DFT results

[MS-B86bl] PdNi4Cu4 in I4/mmm, (100) surface, 7.6 Å film: density of states within about 0.2 eV of the Fermi energy = 0.676 states/eV per atom, spin polarization near EF = -53.72 %, maximum local spin moment = 0.820 μB
[r2SCAN meta-GGA] Zr6CoIn2 in P-62m, Mg substituting for In, 16.7% Mg: unit-cell edge length a = 8.121 Å, c-axis length = 3.386 Å, average nearest-neighbor distance at the 11-coordinate dopant site = 3.129 Å, ΔV_atom/V_atom = -0.119 %
[r2SCAN meta-GGA] (100)-oriented MgHf2In3 surface in Cmmm, No. 65, 6.2 Å slab: density of states within about 0.2 eV of the Fermi energy = 0.594 states/eV per atom
[r2SCAN meta-GGA] CaLa2Zn in P4/mmm, No. 123, neutral nitrogen at an interstitial site, 32-atom supercell, referenced to the pure elements: E_form = -2.82 eV
[HSE12s] (100)-oriented Ta5Co surface in C2/m, No. 12, 14.4 Å slab (remark: doubtful: it includes the strain energy of another functional's geometry): surface energy γ = 3.19 J m⁻²
[HSE06 hybrid DFT] TlO3Cl in R3m, (11-20) surface, 11.9 Å film: computed minimum vertical band gap = 5.692 eV
[TM] HfAuAg in P4/nmm, (100) surface, 5.1 Å film: work function φ = 4.00 eV
[HSE06 hybrid DFT] ZrFe2Sn in Fm-3m, No. 225: median energy of optical transitions = 4.104 eV
[GGA-PBEsol] Y3ScO6 in R-3, No. 148, potassium at the scandium position (site 1 of 2), 1 of 4 replaced: substitution energy E_sub = 10.90 eV
[HSE06 hybrid DFT] La2Zn2In in P4/mbm, (100) surface, 10.8 Å film: computed band gap = 0.00 eV
[r2SCAN+D3(BJ)] ScCuSSe in C2/m, No. 12: hole effective mass mh* harmonically averaged over directions = 0.357 m_0
[HSE12s] WP2 in Cmc21: density of states within about 0.4 eV of the Fermi energy = 0.126 states/eV per atom
[GGA-PBEsol] La4Al2O in I4/mmm, No. 139: E_form = -0.93 eV per atom
[DFT-LDA] Ra2ZrSnO6 in Fm-3m, No. 225, rubidium at the radium position, 1 of 8 replaced: maximum local spin moment = 0.038 μB
[GGA-PBEsol] Li2CdSb, (110) film, about 7 Å thick: density of states within about 0.2 eV of the Fermi energy = 0.319 states/eV per atom
[HSE06+D3(BJ)] In3Ga3STe5 in Cm, sheet, 1 layer (remark: doubtful): ionization potential (IP) = 5.59 eV